Within rev-vdW-DF2, the reaction AlBrCl2* → AlCl2* + Br* on Al-terminated D023-ZrAl3(110) is found to have an Al-Br bond length in the transition state (breaking bond) of 2.92 Å, a transition-state imaginary-mode wavenumber with immobile slab atoms, sign dropped of 48 cm⁻¹, a net adsorbate charge at the transition state from Bader analysis of -1.37 e and a ΔE$_{ZPE}$‡ for the forward reaction of -0.01 eV.